Simulation summary

crystal  symmetry  system  theory  remark  result  measured
zinc orthosilicate-III  #62  face: (1 0 0), atoms: as cut  a search for surface states (r2SCAN)  -  calculated portion of the bandgap spanned by surface states 1.08 eV; calculated band gap narrowing due to occupied surface states 0.52 eV; calculated extension of empty surface states into the gap from the conduction band edge 0.56 eV  -
FeCoB2  P21/m  -  DFT (r2SCAN)  -  average volume per atom 7.8 Å3/atom  -
Fe3InGe2  P6/mmm  -  DFT (r2SCAN)  -  compression modulus 117 GPa  -
Mn2FePb3  Cmmm  (010) surface  DFT (r2SCAN)  -  work function 4.07 eV  -
cubic TiV2O4  #227  -  r2SCAN+U+rVV10  -  rigidity modulus 66 GPa; elastic modulus 178 GPa  -
Pb5Ti5O14  P1  -  r2SCAN+U  the crystal is unstable  ΔE for O2 release 3.41 eV per molecule  -
orthorhombic ZrTiPd  #38  -  DFT (r2SCAN)  -  elongation of the equilibrium morphology 1.04; degree of flatness of the equilibrium particle shape 1.01; area fraction of the dominant facet family in the Wulff shape 18.6 %; ⟨γ⟩_Wulff 1.81 J/m²; nanoparticle formation energy (size 5 nm) -0.170 eV/atom; sphericity of the equilibrium crystal shape 0.97  -
tetragonal AgInSiSe4  #82  -  r2SCAN+rVV10  -  density 5.01 g/cm3; decomposition energy ΔEd (compound minus competing phases) 15 meV atom⁻¹; cohesive energy per atom 3.57 eV/atom  -
rhombohedral Lu3AlO6  #148  -  a learned potential, harmonic, on a structure that the potential relaxed and DFT didn't  -  frequency of the softest zone-centre optic mode with a machine-learning interatomic potential (negative when imaginary) 97 1/cm; highest Γ-point phonon frequency without LO-TO splitting (machine-learning potential) 673 1/cm; minimum phonon frequency over cell-doubling q-points with a machine-learned interatomic potential (negative values denote imaginary frequencies) 69 1/cm; most negative phonon frequency (MLIP, 0 if no imaginary modes) 0 1/cm; upper limit of the phonon spectrum predicted by an ML potential 702 1/cm; ⟨ωph⟩ (ML potential) 359 1/cm  -
orthorhombic Ca2ZrO4  #55  -  DFT (r2SCAN)  -  density 4.22 g/cm3; decomposition energy ΔEd (compound minus competing phases) -7 meV atom⁻¹; cohesive energy per atom 6.53 eV/atom  -
tetragonal AgMg2AlSe4(101) slab  #121  -  DFT (r2SCAN)  -  E_surf 0.53 J/m²  -
Mg2Ni3Si Laves phase(10-11) slab  -  NM calculation  r2SCAN+rVV10  -  E_surf 2.10 J/m²  -
triclinic CuC6N5H4  #2  -  r2SCAN+rVV10  -  rigidity modulus 12 GPa; elastic modulus 30 GPa  -
monoclinic Rb4HgSe3(010) slab  #9  -  the study of adsorption in HSE06 (starting from r2SCAN+rVV10's structures)  -  H adsorption energy (HSE06) 0.52 eV  -
V2O5  Pnma  -  G0W0 from r2SCAN  -  calculated Eg,dir − Eg (G0W0, no excitonic effects) 0.14 eV  -
tetragonal LiNbWO6(001) slab  #113  -  DFT (r2SCAN)  -  VBM depth below vacuum 6.76 eV  -
RuO3  P6322  (10-12) surface  DFT (r2SCAN)  -  E_surf 0.62 J/m²  -
orthorhombic Ga5P3Te3  #25  -  HSE06 with spin-orbit coupling where it matters, averaged at 300 K, over all directions  -  HSE06 mean hole effective mass mh* 0.41 m_e  -
Ga4Al2O9  C2/m  -  DFT (r2SCAN)  -  hole self-trapping energy 0.685 eV; ε_STH − ε_VBM 1.97 eV  -
Zr2Ni2Si3  Cmcm  -  DFT (r2SCAN)  -  compression modulus 172 GPa  -
VFe3Si2  C2/m  -  DFT (r2SCAN)  -  largest atomic magnetic moment 0.96 μ_B; magnetisation μ0M 0.00 T; absolute value of the spin polarization at EF 0.00 %  -
PtGeTe  P213  -  DFT (r2SCAN)  -  density 10.52 g/cm3; decomposition energy ΔEd (compound minus competing phases) 29 meV atom⁻¹; cohesive energy per atom 4.42 eV/atom  -
ThTl3  Pm-3m  -  DFT (r2SCAN)  -  density 12.65 g/cm3; decomposition energy ΔEd (compound minus competing phases) -59 meV atom⁻¹; cohesive energy per atom 3.28 eV/atom; N(EF) 0.65 per eV per atom  density = 13.11 g/cm³ (L12, 298 K, X-ray powder diffraction)
tetragonal Hg6Tl  #123  -  r2SCAN+rVV10  -  average volume per atom 27.0 Å3/atom  -